Simulation summary

According to LAK on r²SCAN geometries, an In atom (bonded to 5 O; 4.00 Å from the defect) at interstitial H (charge -1; as H on metal; nearest metals In at 1.8 Å, Zn at 2.0 Å, Zn at 2.5 Å, Ga at 3.2 Å and Zn at 3.2 Å) in amorphous InGaZnO₄ quenched at 270 K/ps (remark: such values missed their lab check, which had only other elements; a learned potential made the glass; usually not the lowest form at this charge; includes a lasting rearrangement of the glass) has a quadrupole coupling C_Q of ¹¹⁵In of 350 MHz.